Computed values

Q: What does RPBE//rev-vdW-DF2 give for the reaction HCOOH* → COOH* + H* on Ir(111) precovered with 1.9 (EtCp) per nm² (1.61 nm² cell) (remark: not checked against measurements)?
A: The surface reaction energy ΔE, each adsorbate in its own cell is -0.75 eV.

Q: What does r2SCAN meta-GGA give for an O atom (neighbours Ga at 1.91 Å (which has 5 O), Ga at 2.14 Å (3 O), In at 2.16 Å (5 O), In at 2.26 Å (5 O); 3.78 Å from the defect) at an O vacancy holding one H (charge 0; as H on metal; the missing O was bonded to 2 Ga and 1 Zn; nearest metals Ga at 1.7 Å, Ga at 1.9 Å, Zn at 2.6 Å, Ga at 3.0 Å and Ga at 3.2 Å) in a-In–Ga–Zn–O with cation ratio In:Ga:Zn = 1:2:1 (remark: not checked against measurements; a learned potential made the glass; it may ionize in a larger cell; this form is never the stable one in HSE06)?
A: The ¹⁷O Fermi contact term is -75.6 MHz, the smallest-magnitude principal value of the ¹⁷O hyperfine tensor is -67.9 MHz, the principal ¹⁷O HFCC (middle in magnitude) is -68.0 MHz and the ¹⁷O hyperfine coupling A_zz (largest-magnitude principal value) is -90.8 MHz.

Q: What does r2SCAN meta-GGA give for an H atom (neighbours Zn at 1.71 Å (which has 3 O), Zn at 1.76 Å (4 O), Zn at 1.93 Å (4 O); nearest O at 2.40 and 2.54 Å) at interstitial H (charge -1; as H on metal; nearest metals Zn at 1.7 Å, Zn at 1.8 Å, Zn at 1.9 Å, Zn at 2.4 Å and Ga at 3.1 Å) in amorphous In-Ga-Zn oxide (In:Ga:Zn = 1:3:6) (remark: such values missed their lab check, which had only other elements; a learned potential made the glass; usually not the lowest form at this charge; includes a lasting rearrangement of the glass)?
A: The C_Q (e²qQ/h) of ²H is 0.037 MHz and the η_Q is 0.84.

Q: What does r2SCAN+rVV10 give for zinc blende GaN co-doped with 12.5% Sr and 12.5% Hf on the cation sites (stress-free, one quasi-random Ga36Sr6Hf6N48 cell)?
A: The average effective coordination number of Ga is 3.9, the average length of bonds to Ga is 1.966 angstrom, the average effective coordination number of Hf is 3.9, the average length of bonds to Hf is 2.043 angstrom, the average effective coordination number of Sr is 4.0 and the average length of bonds to Sr is 2.396 angstrom.